Computed values

## CuIr2 (space group I4/mcm)
PBEsol results
density of states within about 0.2 eV of the Fermi level: 1.417 states/eV per atom

## GeSi2N4 (space group P21/m), +2.4% uniaxial strain along [001]
PBE results
remark: doubtful
energy relative to the unstrained cell: 5.636 meV/atom

## ordered Al0.75In0.25P (space group P-43m), (001) plane strained biaxially by -0.5%
GFN1-xTB (tight binding) results
lowest optical phonon at the zone centre (negative if imaginary): 78.04 cm⁻¹

## In2S4Zn (space group Fmm2)
r2SCAN results
energy relative to the I-4 order: -1.738 meV/atom